With HISS, we obtain for V_O with 2 added F near the a-Al2O3/a-InGaZn4O7 interface (5.2 Å into the amorphous Al2O3 from interface 1) (remark: one site in one model; includes a wider rearrangement of the stack; not checked against measurements) a binding energy (positive if bound) relative to 2 free F atoms (charge 0 before and after) of 12.32 eV.
Calculations on a Ga atom (bonded to 4 O; 3.71 Å from the defect) at an O vacancy holding two H (charge 0; as two H on metals; the missing O was bonded to 1 Ga and 3 Zn; nearest metals Ga at 1.9 Å, Zn at 2.0 Å, Zn at 2.0 Å, Zn at 2.3 Å and Ga at 3.4 Å) in amorphous In-Ga-Zn oxide (In:Ga:Zn = 1:3:6) with r2SCAN (remark: not checked against measurements; a learned potential made the glass; with the core hole its sign may differ) yield an initial-state Ga 1s binding-energy shift (relative to its element's mean in the defect-free film) of -0.19 eV and an initial-state Ga 1s binding-energy shift (relative to the same atom without the defect) of -0.03 eV.